Calculated properties

With GGA-PBEsol, we obtain for the band of the O-H stretch of weakly hydrogen-bonded OH bonded to Si (one mode per cell) at the reacting site before the step O-Ru(C5H5)* + H2O + H2O → O-Ru(OH)* + CpH + H2O (earlier: RuCp2 binds at O-H and loses Cp as CpH) on low-cristobalite SiO2(101) (single-silanol coverage: 4.9 nm⁻²) (slab model with a cell area of 1.6 nm²) (remark: such values missed their lab check in r2SCAN+rVV10) a wave number (harmonic) of 3468 cm⁻¹.